First-principles data

According to r²SCAN, a neutral vacancy on the Ta sublattice (V_Ta) in Co1 Ta1 W2 (space group F4̄3m) (supercell of 32 atoms) (remark: not the ground state) has a DOS within ~0.4 eV of EF of 0.606 states/eV per atom, a spin polarization near the Fermi level of 24.96 %, a net spin magnetisation per cell of 11.26 Bohr magnetons and a maximum local spin moment of 1.602 Bohr magnetons.

According to GGA-PBEsol, a neutral Ni-on-Li antisite (site 2 of 2) in Li2FeNiO4 (space group I-4m2) (32-atom cell) (remark: doubtful) has a DOS within ~0.4 eV of EF of 0.597 states/eV per atom, a spin polarization near the Fermi level of -45.01 % and a net spin magnetisation per cell of 14.87 Bohr magnetons.

At the BLYP level, a neutral vacancy on the Si sublattice (V_Si) (next to 4 Si) in C1 Si3 (space group P4̄m2) (supercell of 32 atoms) shows a DOS within ~0.4 eV of EF of 0.077 states/eV per atom.

At the GGA-PBEsol level, Ir1 Mn3 N1 (space group R3̄m) (remark: not the ground state) shows a DOS within ~0.4 eV of EF of 1.205 states/eV per atom, a spin polarization near the Fermi level of 22.32 % and a maximum local spin moment of 2.608 Bohr magnetons.